{"formula": "hydroxylated rutile SnO2(110) surface, terminal OH density 4.7 nm⁻² and bridging OH density 4.7 nm⁻²", "case": "MoO2Cl2 adsorbed, 1.29 nm² cell", "xc": "r²SCAN+rVV10", "remark": "sensitive to the slab's thickness", "adsorption-induced change in cell dipole moment, positive with the positive end outward [e Å]": -0.66, "ΔZPE for adsorption [eV]": 0.02, "entropy change upon adsorption within the harmonic approximation, T = 250 °C, p = 1 bar [J/(mol K)]": -185}
{"formula": "bare Cu(111)", "case": "(1,3-cyclohexadiene)(methylcyclopentadienyl)iridium adsorbed, 0.88 nm² cell", "xc": "r²SCAN+rVV10", "adsorption-induced change in cell dipole moment, positive with the positive end outward [e Å]": 0.46, "Φ(with adsorbate) − Φ(without adsorbate) [eV]": -0.93, "ΔZPE for adsorption [eV]": -0.02, "entropy change upon adsorption within the harmonic approximation, T = 250 °C, p = 1 bar [J/(mol K)]": -179}
{"formula": "amorphous MoO3 with 4.1 OH per nm² (a model of molybdenum's native oxide), carrying the product of O-H* + Ru(EtCp)2 → O-Ru(EtCp)* + EtCpH", "case": "H2 adsorbed, 1.46 nm² cell", "xc": "r²SCAN+rVV10", "remark": "one patch of a glass that a learned potential made; the reference surface relaxed to a lower form", "adsorption-induced change in cell dipole moment, positive with the positive end outward [e Å]": 0.00, "ΔZPE for adsorption [eV]": 0.05, "entropy change upon adsorption within the harmonic approximation, T = 250 °C, p = 1 bar [J/(mol K)]": -69}
{"formula": "(0001) surface of wurtzite CoO bearing 5.7 bridging OH groups per square nanometre, representing cobalt native oxide", "case": "dicarbonyl(cyclopentadienyl)(ethyl)ruthenium adsorbed, 1.40 nm² cell", "xc": "r²SCAN+rVV10", "adsorption-induced change in cell dipole moment, positive with the positive end outward [e Å]": 0.42, "ΔZPE for adsorption [eV]": 0.01, "entropy change upon adsorption within the harmonic approximation, T = 250 °C, p = 1 bar [J/(mol K)]": -188}
{"formula": "m-ZrO2(-111) hydroxylated with 4.5 bridging OH nm⁻²", "case": "(2,4-dimethylpentadienyl)(ethylcyclopentadienyl)ruthenium adsorbed, 1.33 nm² cell", "xc": "r²SCAN+rVV10", "adsorption-induced change in cell dipole moment, positive with the positive end outward [e Å]": 0.16, "ΔZPE for adsorption [eV]": 0.03, "entropy change upon adsorption within the harmonic approximation, T = 250 °C, p = 1 bar [J/(mol K)]": -196}
{"formula": "O-precovered W(110) (θ = 0.5 ML, threefold hollows, 2×1 structure)", "case": "Mo(CO)6 adsorbed, 1.13 nm² cell", "xc": "r²SCAN+rVV10", "remark": "a bond of the adsorbed molecule is much longer than in the gas", "adsorption-induced change in cell dipole moment, positive with the positive end outward [e Å]": -0.25, "Φ(with adsorbate) − Φ(without adsorbate) [eV]": 0.36, "ΔZPE for adsorption [eV]": -0.01, "entropy change upon adsorption within the harmonic approximation, T = 250 °C, p = 1 bar [J/(mol K)]": -209}
{"formula": "Co(0001) precovered with one monolayer of H in threefold fcc hollows", "case": "MoF6 adsorbed, 0.84 nm² cell", "xc": "r²SCAN+rVV10", "remark": "crowded by its periodic images; the adsorbed molecule is an ion", "adsorption-induced change in cell dipole moment, positive with the positive end outward [e Å]": -0.66, "Φ(with adsorbate) − Φ(without adsorbate) [eV]": 1.42, "ΔZPE for adsorption [eV]": -0.04, "entropy change upon adsorption within the harmonic approximation, T = 250 °C, p = 1 bar [J/(mol K)]": -121}
{"formula": "Si(100)-(2×1):H with one H per dimer atom", "case": "bis(cyclopentadienyl)nickel adsorbed, 1.18 nm² cell", "xc": "r²SCAN+rVV10", "adsorption-induced change in cell dipole moment, positive with the positive end outward [e Å]": 0.12, "ΔZPE for adsorption [eV]": 0.01, "entropy change upon adsorption within the harmonic approximation, T = 250 °C, p = 1 bar [J/(mol K)]": -154}
{"formula": "clean TiSi2(001) with the C54 structure", "case": "H2O adsorbed on a full inhibitor layer of acetic acid (bound by AcOH → C2H3O2* + H*; 3.2 per nm²), 1.57 nm² cell", "xc": "r²SCAN+rVV10", "remark": "includes a rearrangement of the surface; the slab has a lower form", "adsorption-induced change in cell dipole moment, positive with the positive end outward [e Å]": 0.12, "Φ(with adsorbate) − Φ(without adsorbate) [eV]": -0.13, "ΔZPE for adsorption [eV]": 0.14, "entropy change upon adsorption within the harmonic approximation, T = 250 °C, p = 1 bar [J/(mol K)]": -151}
{"formula": "(101) surface of α-cristobalite SiO2 with 4.9 Si–H bonds per nm²", "case": "tetrakis(ethylmethylamido)hafnium adsorbed, 1.63 nm² cell", "xc": "r²SCAN+rVV10", "adsorption-induced change in cell dipole moment, positive with the positive end outward [e Å]": -0.04, "ΔZPE for adsorption [eV]": 0.02, "entropy change upon adsorption within the harmonic approximation, T = 250 °C, p = 1 bar [J/(mol K)]": -209}
{"formula": "uncovered cubic TaN(100) in a distorted form", "case": "tricarbonyl(1,3-cyclohexadiene)ruthenium adsorbed, 1.54 nm² cell", "xc": "r²SCAN+rVV10", "remark": "a structure isn't fully relaxed; the ideal slab's distortion is peculiar to this cell", "adsorption-induced change in cell dipole moment, positive with the positive end outward [e Å]": -0.22, "Φ(with adsorbate) − Φ(without adsorbate) [eV]": 0.17, "ΔZPE for adsorption [eV]": -0.01, "entropy change upon adsorption within the harmonic approximation, T = 250 °C, p = 1 bar [J/(mol K)]": -268}
{"formula": "hydroxylated (-111) surface of monoclinic HfO2 with terminal and bridging OH coverages of 2.3 and 2.3 nm⁻², respectively", "case": "RuO4 adsorbed, 1.31 nm² cell", "xc": "r²SCAN+rVV10", "adsorption-induced change in cell dipole moment, positive with the positive end outward [e Å]": -0.15, "ΔZPE for adsorption [eV]": 0.05, "entropy change upon adsorption within the harmonic approximation, T = 250 °C, p = 1 bar [J/(mol K)]": -187}
{"formula": "a-Al2O3 surface covered with fluorine at 7.2 atoms/nm²", "case": "bis(ethylcyclopentadienyl)ruthenium adsorbed, 1.11 nm² cell", "xc": "r²SCAN+rVV10", "remark": "one patch of a glass that a learned potential made; the slab has a lower form", "adsorption-induced change in cell dipole moment, positive with the positive end outward [e Å]": 0.66, "ΔZPE for adsorption [eV]": 0.03, "entropy change upon adsorption within the harmonic approximation, T = 250 °C, p = 1 bar [J/(mol K)]": -186}
{"formula": "amorphous Ta2O5 with 4.7 OH per nm², carrying the product of Ru(chd)(CO)3 → Ru(chd)(CO)2* + CO", "case": "H2 adsorbed, 1.27 nm² cell", "xc": "r²SCAN+rVV10", "remark": "one patch of a glass that a learned potential made; the precursor's own reaction is doubtful; the slab has a lower form", "adsorption-induced change in cell dipole moment, positive with the positive end outward [e Å]": 0.01, "ΔZPE for adsorption [eV]": 0.05, "entropy change upon adsorption within the harmonic approximation, T = 250 °C, p = 1 bar [J/(mol K)]": -71}
{"formula": "amorphous Si3N4 with 4.3 NH2 and 4.3 NH per nm²", "case": "tris(methylcyclopentadienyl)yttrium adsorbed, 1.16 nm² cell", "xc": "r²SCAN+rVV10", "remark": "one patch of a glass that a learned potential made; the reference surface relaxed to a lower form; the slab has a lower form", "adsorption-induced change in cell dipole moment, positive with the positive end outward [e Å]": -0.45, "ΔZPE for adsorption [eV]": 0.06, "entropy change upon adsorption within the harmonic approximation, T = 250 °C, p = 1 bar [J/(mol K)]": -220}
{"formula": "a-InGaZnO4 (6.9 OH/nm²)", "case": "tetrakis(ethylmethylamido)hafnium adsorbed, 2.33 nm² cell", "xc": "r²SCAN+rVV10", "remark": "includes a rearrangement of the surface; one patch of a glass that a learned potential made; the adsorbed molecule has a nearly broken bond; the slab has a lower form", "adsorption-induced change in cell dipole moment, positive with the positive end outward [e Å]": 0.19, "ΔZPE for adsorption [eV]": 0.12, "entropy change upon adsorption within the harmonic approximation, T = 250 °C, p = 1 bar [J/(mol K)]": -278}